Simulation summary

1. InGaZnO4 in P2/m, Se on O's site, Ga and Zn ordered in rows, charge +3, spin 1/2, on the O site with 1 Ga and 3 In at a mean 2.15 Å, about C1 symmetry, nucleus: Zn with 4 O at 1.94 to 2.15 Å, 2.92 Å from the atom with the most spin: PBEsol on HSE06 geometries (remark: this charge is never the stable one) eQV_zz/h (⁶⁷Zn) 33.4 MHz, Voronoi spin population of the atom 0.003 electrons